Simulation summary

| compound | symmetry | case | theory | ¹⁴N principal hyperfine coupling constant (smallest in magnitude) [MHz] | principal component of A(¹⁴N) with the second-largest magnitude [MHz] | largest-magnitude principal value of the ¹⁴N hyperfine tensor [MHz] | core contribution to A_iso(¹⁴N) [MHz] |
|---|---|---|---|---|---|---|---|
| BN | F-43m | C on B's site next to O on N's site, charge +1, spin 1/2, about C3v symmetry, nucleus: N with 4 B at 1.54 to 1.56 Å, 3.72 Å from the atom with the most spin, mean of 3 alike | HSE06 hybrid DFT | 3.68 | 3.69 | 5.08 | -0.29 |